DFT results

Within transition-state theory on r2SCAN+rVV10, the reaction O-H* + Ir(acac)3 → O-Ir(acac)2* + Hacac (Ir(acac)3 = tris(acetylacetonato)iridium) at a full inhibitor layer of (dimethylamino)trimethylsilane (bound by SiMe3(NMe2) + H* → SiC3H9* + C2H7N; 2.8 per nm²), less one molecule per cell, on amorphous SiO2 with 4.1 OH per nm² (1.45 nm² cell, gas at 10 Pa) (remark: not checked against measurements; from a constrained structure, not a true saddle; one patch of a glass that a learned potential made; the slab has a lower form; the top may be a constrained point on the way into the layer; with estimated vibrations) is found to have a log10 of the net turnover frequency in s⁻¹ at 150 °C, neglecting competing reactions of -19.6, a log10 of the net turnover frequency in s⁻¹ at 250 °C, neglecting competing reactions of -16.8 and a log10 of the net turnover frequency in s⁻¹ at 350 °C, neglecting competing reactions of -14.8.

The reaction aniline → NHPh* + H* (by N-H scission) on bare amorphous HfO2 (1.19 nm² cell, gas at 10 Pa) was studied in transition-state theory on HSE06-D3(BJ)//r2SCAN+rVV10 (remark: r2SCAN+rVV10 missed its lab check on sticking probabilities; one patch of a glass that a learned potential made; the product can fall back, so it assumes a further step that takes 1 s), where its log10 of the net turnover frequency in s⁻¹ at 150 °C, neglecting competing reactions equals -0.4, its log10 of the net turnover frequency in s⁻¹ at 250 °C, neglecting competing reactions equals -0.3, its log10 of the net turnover frequency in s⁻¹ at 350 °C, neglecting competing reactions equals -0.1 and its log10 of the net turnover frequency in s⁻¹ at 450 °C, neglecting competing reactions equals 0.0.

Within transition-state theory on rev-vdW-DF2//r2SCAN+rVV10, the reaction Mo(cht)(CO)2* + H2 → Mo(cht)(CO)2(H2) (which leaves the surface) on Mo(cht)(CO)₂* on a-Si₃N₄ (4.3 NH₂ and 4.3 NH per nm²), formed via Mo(cht)(CO)₃ → Mo(cht)(CO)₂* + CO (1.16 nm² cell, gas at 10 Pa) (remark: not checked against measurements; a lower path may exist; its edge-sharing tetrahedra may be unusually reactive; one patch of a glass that a learned potential made; the slab has a lower form) is found to have a log10 of the net turnover frequency in s⁻¹ at 150 °C, neglecting competing reactions of -8.5, a log10 of the net turnover frequency in s⁻¹ at 250 °C, neglecting competing reactions of -6.1, a log10 of the net turnover frequency in s⁻¹ at 350 °C, neglecting competing reactions of -4.5 and a log10 of the net turnover frequency in s⁻¹ at 450 °C, neglecting competing reactions of -3.3.

Within transition-state theory on r2SCAN+rVV10, the reaction MoCp2H2 → MoH(C5H5)2* + H* (MoCp2H2 = bis(cyclopentadienyl)dihydridomolybdenum) on pristine Ru(0001) (1.01 nm² cell, gas at 10 Pa) (remark: this method missed its lab check on sticking probabilities; a higher saddle may lie on the way; a lower path may exist; a structure isn't fully relaxed; assumes that the H is carried off; crowded by its periodic images; the adsorbed molecule has a nearly broken bond; with estimated vibrations) is found to have a log10 of the net turnover frequency in s⁻¹ at 150 °C, neglecting competing reactions of -7.1, a log10 of the net turnover frequency in s⁻¹ at 250 °C, neglecting competing reactions of -3.2, a log10 of the net turnover frequency in s⁻¹ at 350 °C, neglecting competing reactions of -0.6 and a log10 of the net turnover frequency in s⁻¹ at 450 °C, neglecting competing reactions of 1.3.

The reaction [C2H3O2]* + AlMe2(OiPr) → Me* + [C2H3O2]AlMe(OiPr)* (AlMe2(OiPr) = isopropoxodimethylaluminium) at a full inhibitor layer of acetic acid (bound by AcOH + OH* → C2H3O2* + H2O; 5.4 per nm²) on amorphous Al₂O₃ with 7.2 OH/nm² (1.11 nm² cell, gas at 10 Pa) was studied in transition-state theory on HSE06-D3(BJ)//r2SCAN+rVV10 (remark: not checked against measurements; one patch of a glass that a learned potential made; the product can fall back, so it assumes a further step that takes 1 s; the reference layer relaxed to a lower form; the slab has a lower form; with estimated vibrations), where its log10 of the net turnover frequency in s⁻¹ at 150 °C, neglecting competing reactions equals -21.8, its log10 of the net turnover frequency in s⁻¹ at 250 °C, neglecting competing reactions equals -21.2 and its log10 of the net turnover frequency in s⁻¹ at 350 °C, neglecting competing reactions equals -20.8.

Within transition-state theory on r2SCAN+rVV10, the reaction [C8H19O3P]* + Mo(CO)6 → [C8H19O3P]Mo(CO)5* + CO at a full inhibitor layer of octylphosphonic acid (bound by OctPO3H2 → PC8H18O3* + ½ H2; 5.4 per nm²) on pristine W(110) (1.48 nm² cell, gas at 10 Pa) (remark: not checked against measurements; from a constrained structure, not a true saddle; the final products' energy is unknown; with estimated vibrations) is found to have a log10 of the net turnover frequency in s⁻¹ at 150 °C, neglecting competing reactions of -80.2, a log10 of the net turnover frequency in s⁻¹ at 250 °C, neglecting competing reactions of -65.4 and a log10 of the net turnover frequency in s⁻¹ at 350 °C, neglecting competing reactions of -55.2.